CaMg2Pd2 (I4/mmm) was studied in DFT (r2SCAN), where its theoretical E_gap equals 0.00 eV.
Within MACE-MPA-0 (machine-learned potential), tetragonal PdIn2 (I4/mcm) (+0.8% isotropic strain within the (100) plane) is found to have an E_strain of 0.749 meV per atom and a mean biaxial stress (tension positive) of 0.702 GPa.
rhombohedral Sr2AuO2Br (R-3m) (keeping the Ba2AuO2Br lattice) was studied in DFT (r2SCAN) (remark: without LO-TO splitting), where its ω_max(Γ) equals 565 cm-1.
orthorhombic ZnGeO3 (Amm2) (uniaxial [010] strain of +3%, laterally clamped) was studied in rigid-ion Morse (force field), where its E_strain equals 9.094 meV per atom and its tension-positive uniaxial stress equals 6.803 GPa.
tetragonal CaAuLiGe2 (I-4m2) was studied in DFT (PBEsol), where its D(E) averaged from about 0.2 eV below to about 0.2 eV above EF equals 0.322 states/eV per atom, its Voigt–Reuss–Hill shear modulus equals 37.93 GPa, its Young's modulus E in the Hill approximation equals 96.10 GPa, its c11 equals 111.5 GPa, its c12 equals 31.61 GPa and its c13 equals 51.03 GPa.
cubic ScNbRu4 (F-43m) was studied in r²SCAN+rVV10, where its ΔEf equals -0.19 eV atom⁻¹.
trigonal In2PAs (P3m1) (+1.2% isotropic strain within the (0001) plane) was studied in DFT (r2SCAN), where its strain along the (0001) plane normal equals -0.623 %.
rhombohedral Ge2Si2C (R3m) was studied in DFT (LDA), where its mean atomic volume equals 16.2 Å^3/atom.